formula	space group	system	functional	remark	result
orthorhombic Ca2Ni3(010)	Cmce	terminated by Ca over Ni	r²SCAN	-	displacement of surface calcium atoms away from the middle of the slab 0.02 Å
LiSr4Si4N8F	P4nc	(100) surface, ending in SrSi over N, from the bulk band edges	HSE06	-	EA -0.18 eV
orthorhombic GeSe	-	germanium-on-selenium antisite	r2SCAN+rVV10 with HSE06 band edges	further charges may be stable	(0/2−) CTL above the VBM 0.54 eV; (0/2−) CTL below the CBM 0.82 eV
monoclinic YCuSe2	P2/m	yttrium interstitial	r2SCAN with HSE06 band edges	-	number of unpaired electrons per defect of charge +3 0.00; number of unpaired electrons per defect of charge +2 1; number of unpaired electrons per defect of charge +1 0.00
LiGaCl4	P21/c	(010) surface, ending in 2 Cl (out of GaCl3) over GaCl (out of GaCl3), Cl, Li, Li, Cl, GaCl3, GaCl3 and Cl, from the bulk band edges	r²SCAN	-	EA 3.25 eV
Zr6RhBi2	P-62m	(0001) surface, ending in Zr3Rh over Zr3Bi2	r²SCAN	-	work function Φ 3.42 eV
Ca3AlN3	P21/c	Li on Ca's site, site 4e at 0.35 0.72 0.8	r2SCAN with HSE06 band edges	further charges may be stable	ZPL of the conduction-band-to-defect transition (initial charge state 0) 3.01 eV; Franck-Condon shift d_FC for capture of an electron by a center of charge 0 0.65 eV; average phonon energy for electron capture in charge state 0 55 meV; lower bound on the electron–phonon coupling strength (Huang–Rhys S) for electron capture at defect charge 0 11.8; classical barrier for nonradiative electron capture in the 0 charge state 2.15 eV; emission peak energy for radiative electron capture in charge state 0 2.36 eV
h-BN	P63/mmc	Al on B's site next to C on B's site	HSE06	-	pairing energy (p-type limit, E_F = E_v, energy cost of separating the pair) 0.43 eV; pairing energy (E_F = E_v + E_g/2, energy cost of separating the pair) 0.43 eV; pairing energy (neutral defects, energy cost of separating the pair) 0.17 eV
Y2Ru2O7 pyrochlore(110)	-	terminated by half a plane of O over half a plane of YRu, half a plane of O and YRuO3	r²SCAN	-	surface formation energy 1.49 J/m^2
rock-salt MgO	-	magnesium–oxygen divacancy	r²SCAN	-	relative energy of the most stable configuration found at 3.64 Å separation (q = 0, closest pair set to zero) 1.25 eV; relative energy of the most stable configuration found at 4.7 Å separation (q = 0, closest pair set to zero) 1.00 eV
tetragonal BaO2	I4/mmm	C on O's site	DD-RSH-CAM	further charges may be stable	(1+/0) CTL above the VBM 2.37 eV; donor ionization energy (1+/0) 3.28 eV; acceptor ionization energy (0/1−) 5.26 eV; (0/1−) CTL below the CBM 0.39 eV
orthorhombic Ti3WIr2(010)	Cmmm	terminated by TiIr over TiW	r²SCAN	-	displacement of surface titanium atoms away from the middle of the slab 0.06 Å; displacement of surface iridium atoms away from the middle of the slab -0.17 Å
double perovskite La2MgGeO6	-	-	r²SCAN	-	convex hull distance ΔE_hull 0.0 meV/atom; cohesive energy (E_coh) 6.17 eV/atom; ρ 6.66 g cm⁻³
hexagonal La2O3	P-3m1	Hf on La's site next to interstitial H	HSE06	a level of Hf_La–H_i(-1) may be missing	spin magnetic moment in the -1 charge state 1 μ_B
Ta2O5	Cm	O vacancy, site 2a at 0.32 0 0.16	DD-RSH-CAM	further charges may be stable	(2+/0) CTL above the VBM 4.64 eV; (2+/0) CTL below the CBM 1.13 eV
orthorhombic Rb2AgCl3(101)	Pnma	terminated by Ag over 2 Cl, from the bulk band edges	r2SCAN+rVV10	-	EA 2.77 eV
monoclinic MnIr2Te6(010)	C2/m	terminated by MnIr2Te6 over MnIr2Te6	r²SCAN	-	work function Φ 4.91 eV
orthorhombic Bi2Se2S	Pnma	selenium monovacancy, Wyckoff position 4c at (0.22, 0.25, 0.3)	HSE06	further charges may be stable	(2+/0) CTL above the VBM 1.39 eV; (2+/0) CTL below the CBM 0.15 eV
polar orthorhombic HfO2	-	interstitial bromine (Br_i) diffusion, charge state -1	HSE06	In r2SCAN a form with the displaced host atom further from the guest, or the host further rearranged, lies up to 0.3 eV below the lowest compact form; this method missed its lab check	energy barrier to migration along [0 0 1] 1.06 eV
tetragonal HoNi2Ge2(101)	I4/mmm	terminated by half a plane of Ho over Ni	r²SCAN	-	work function Φ 3.60 eV
quartz-type GeO2	-	germanium monovacancy	HSE06	v_Ge(-4) may not be converged; v_Ge can rearrange into a lower defect; shallow levels aren't counted	lowest stable net charge -4 e
monoclinic Mg2TaN3	C2/m	lithium incorporated on the magnesium sublattice, 2d position, fractional coordinates 0, 0.5, 0.5	HSE06	-	acceptor ionization energy (0/1−) 0.00 eV; (0/1−) CTL below the CBM 2.13 eV
orthorhombic La3Gd5O12(111)	I212121	terminated by 3 O over 6 O, from the bulk band edges	r²SCAN	-	VBM depth below vacuum 5.47 eV
hexagonal Li3P	P63/mmc	lithium monovacancy, Wyckoff 4f, x = 1/3, y = 2/3, z = 0.58	HSE06	-	acceptor ionization energy (0/1−) 0.13 eV; (0/1−) CTL below the CBM 1.17 eV